Computed values

intermediate minimum on the potential energy surface for the gas-phase ligand exchange GaF₃ + Al(CH₃)₂Cl → GaClF₂ + Al(CH₃)₂F, singlet, with both the old and the new bonds | ωB97X-D3(BJ) | r_Ga–F (bond cleaved in the reaction): 1.91 Å | MBO(Ga–F) for the bond broken during the reaction: 0.52 | r_Al–Cl (bond cleaved in the reaction): 2.39 Å | MBO(Al–Cl) for the bond broken during the reaction: 0.53 | r_Ga–Cl (bond formed during the reaction): 2.24 Å | Mayer bond order of the Ga–Cl bond formed in the reaction: 0.72
gas-phase formation of Ga(C₂H₅)F₂ and Zn(C₂H₅)F from GaF₃ and Zn(C₂H₅)₂ via ligand exchange | ωB97X-D3(BJ) | distance between the Ga and F atoms of the reacting bond in the first reactant: 1.73 Å | BO_Mayer(Ga–F) of the reacting bond in reactant 1: 1.06 | atomic charge of Ga in the first reactant from Hirshfeld population analysis: 0.83 e | separation between the Zn and C atoms of the second reactant's reacting bond: 1.96 Å | BO_Mayer(Zn–C) of the reacting bond in reactant 2: 0.97 | Hirshfeld charge at the Zn center of the second reactant: 0.48 e
gaseous GaFCl⁻, singlet, anion of: chlorofluorogallium | ωB97X-D3(BJ) | gallium–fluorine distance: 1.859 Å | gallium–chlorine distance: 2.397 Å | Cl–Ga–F angle: 97 degrees
the gas-phase protolysis GaF3 + N2H4 → Ga(NH2NH)F2 + HF | ωB97X-D3(BJ) | distance between the Ga and F atoms of the reacting bond in the first reactant: 1.73 Å | BO_Mayer(Ga–F) of the reacting bond in reactant 1: 1.06 | atomic charge of Ga in the first reactant from Hirshfeld population analysis: 0.83 e | separation between the H and N atoms of the second reactant's reacting bond: 1.02 Å | BO_Mayer(H–N) of the reacting bond in reactant 2: 0.99
gaseous GaF3(NH3) | PBE0-D3(BJ) | d(Ga-F), centre to ligand: 1.748 Å | d(Ga-N), centre to ligand: 2.042 Å | intrinsic atomic orbital charge on the central Ga: 1.48 e | atoms-in-molecules (AIM) charge of the central Ga atom: 2.06 e
gas-phase conversion of GaF₃ to Ga(HCOO)F₂ via protonolysis by HCOOH with release of HF | ωB97X-D3(BJ) | distance between the Ga and F atoms of the reacting bond in the first reactant: 1.73 Å | BO_Mayer(Ga–F) of the reacting bond in reactant 1: 1.06 | atomic charge of Ga in the first reactant from Hirshfeld population analysis: 0.83 e | separation between the H and O atoms of the second reactant's reacting bond: 0.97 Å | BO_Mayer(H–O) of the reacting bond in reactant 2: 0.95